{"compound": "LaPtAs", "space_group": "P-6m2", "method": "HSE", "calculated band-gap energy [eV]": 0.00}
{"compound": "Ta2VRh", "space_group": "P42/mmc", "system": "Sc substituting for Ta, 1 in 16", "method": "r²SCAN", "lattice parameter a [angstrom]": 5.074, "lattice parameter c [angstrom]": 4.956, "⟨d⟩ from the doped site to its 14 NNs [angstrom]": 2.938, "volumetric strain based on volume per atom [%]": 0.242}
{"compound": "Sn₆AsTe₃S₂(010)", "space_group": "C2/m", "system": "6.4 Å slab", "method": "r²SCAN", "specific surface energy [J/m2]": 0.33}
{"compound": "Rh3Pt", "space_group": "I4/mmm", "system": "(100) surface, 5.7 Å film", "method": "GGA-PBEsol", "N(E) within ~0.2 eV of EF [states/eV per atom]": 1.658}
{"compound": "BaCuSO", "space_group": "Pmmm", "method": "PBEsol+DMFT", "calculated band-gap energy [eV]": 0.00}
{"compound": "ZrNb₃Fe₈", "space_group": "R3m", "method": "GGA-PBEsol", "N(E) within ~0.4 eV of EF [states/eV per atom]": 1.299, "spin polarisation in the vicinity of the Fermi level [%]": -9.61, "largest on-site spin moment [μB]": 1.257}
{"compound": "SrCa₂N₂(112̄0)", "space_group": "P3̄m1", "system": "11.8 Å slab", "method": "r²SCAN", "ionisation energy [eV]": 2.82}
{"compound": "Hf3Ge2", "space_group": "P4/mbm", "system": "Mg substituting for Hf (4-fold site), 1 in 18", "method": "r²SCAN", "lattice parameter a [angstrom]": 7.099, "lattice parameter c [angstrom]": 3.717, "⟨d⟩ from the doped site to its 4 NNs [angstrom]": 2.790, "volumetric strain based on volume per atom [%]": -0.058}
{"compound": "CaIr₄Zn₈", "space_group": "I4/mmm", "method": "optB88-vdW", "N(E) within ~0.4 eV of EF [states/eV per atom]": 0.358}
{"compound": "Zn8SeTe7", "space_group": "Cm", "system": "neutral F interstitial, 32-atom cell, from the pure elements", "method": "GGA-PBEsol", "formation enthalpy [eV]": -1.79}
{"compound": "Ga₄Al₄N₅As₃", "space_group": "Cm", "system": "Ga_As⁰ center (next to 4 Ga), 32-site supercell", "method": "HSE", "N(E) within ~0.4 eV of EF [states/eV per atom]": 0.076}
{"compound": "Fe₄SiGe₃", "space_group": "R3", "method": "GGA-PBEsol", "net magnetization [Bohr magnetons per atom]": 0.49}
{"compound": "CdZn₇S₆Te₂", "space_group": "Cm", "system": "Cdᵢ⁰ center, 32-atom supercell, elemental reference states", "method": "r²SCAN+SOC", "remark": "doubtful: it includes the strain energy of another functional's geometry", "formation enthalpy [eV]": 3.14}
{"compound": "Li2NiCuO4", "space_group": "P2/m", "system": "Pt substituting for Ni, 1 in 4", "method": "BLYP", "N(E) within ~0.4 eV of EF [states/eV per atom]": 0.196}
{"compound": "KZnP(112̄0)", "space_group": "P6₃/mmc", "system": "8.1 Å slab", "method": "HSE", "ionisation energy [eV]": 4.18}
{"compound": "Sr₂Au", "space_group": "I4/mcm", "system": "Li_Au center, on 1 of 8 sublattice sites", "method": "r²SCAN", "N(E) within ~0.4 eV of EF [states/eV per atom]": 0.764}
{"compound": "SrLa₃Ti₄O₁₂", "space_group": "Pmm2", "system": "V_La⁰ center (site 1 of 3), 40-atom supercell, elemental reference states", "method": "SevenNet-l3i5 (machine-learned potential)", "formation enthalpy [eV]": 2.47}
{"compound": "HfTa₂Nb₃C₆", "space_group": "P3m1", "system": "V_Ta⁰ center (site 2 of 2), 48-atom supercell, elemental reference states", "method": "GGA-PBEsol", "remark": "doubtful", "formation enthalpy [eV]": 5.03}
{"compound": "BaGaAl", "space_group": "P4/nmm", "system": "(100) surface, 4.4 Å film", "method": "r²SCAN", "calculated smallest direct gap [eV]": 0.321}
{"compound": "Cd4SSe2Te", "space_group": "Amm2", "method": "GGA-PBEsol", "calculated energy gap between occupied and unoccupied states [eV]": 0.130}
{"compound": "FrGaSSe", "space_group": "P-1", "method": "HSE", "volume [Å³/atom]": 35.1}
{"compound": "CaLaAgSi3", "space_group": "Fmmm", "method": "HSE", "N(E) within ~0.4 eV of EF [states/eV per atom]": 0.310}
{"compound": "Ga₇P₆As", "space_group": "R3m", "system": "P_Ga⁰ center (site 2 of 7), 42-atom supercell, elemental reference states", "method": "GGA-PBEsol", "formation enthalpy [eV]": 2.71}
{"compound": "SrMg₃La₂", "space_group": "P4/mmm", "method": "PET-OMat-S (machine-learned potential)", "volume [Å³/atom]": 32.9}
{"compound": "Ti6NbMoC4", "space_group": "R3m", "system": "Pb substituting for Ti (site 1 of 2), 1 in 12", "method": "r²SCAN", "substitution energy [eV]": 3.50}
{"compound": "Mo₂S₃Se", "space_group": "Pmc2₁", "system": "two-dimensional structure, number of layers: 3", "method": "rVV10", "remark": "doubtful", "ionisation energy [eV]": 5.86}
{"compound": "Sn₂Si₅CGe₆", "space_group": "P1", "system": "V_Ge⁰ center (site 2 of 6), 28-atom supercell, elemental reference states", "method": "LDA", "remark": "doubtful: it includes the strain energy of another functional's geometry", "formation enthalpy [eV]": 1.63}
{"compound": "BaAu₂SnSb", "space_group": "I4̄m2", "system": "V_Sb⁰ center, 25-atom supercell, elemental reference states", "method": "optB88-vdW", "remark": "doubtful: it includes the strain energy of another functional's geometry", "formation enthalpy [eV]": 0.57}
{"compound": "K₃NbSe₂Te₂(110)", "space_group": "Fmm2", "system": "12.1 Å slab", "method": "r²SCAN+D3(BJ)", "ionisation energy [eV]": 5.39}
{"compound": "Co8N", "space_group": "Fm-3m", "system": "(111) surface, 12.3 Å film", "method": "GGA-PBEsol", "specific surface energy [J/m2]": 2.58}
{"compound": "Ni₃W", "space_group": "Pm3̄m", "method": "GGA-PBEsol", "lattice parameter a [angstrom]": 3.600, "ρ [g cm⁻³]": 12.81, "mean nearest-neighbour distance [angstrom]": 2.546, "avg. distance from Ni to its 12 NNs [angstrom]": 2.546}
{"compound": "W₂Ru₅Co", "space_group": "Amm2", "method": "r²SCAN", "N(E) within ~0.4 eV of EF [states/eV per atom]": 0.880}